Simulation summary

Calculations on a (100)-oriented orthorhombic Ge4 Si1 Sn1 surface [Imm2] (H-terminated 8.2 Å slab) with PBEsol yield an IP of 4.4 eV.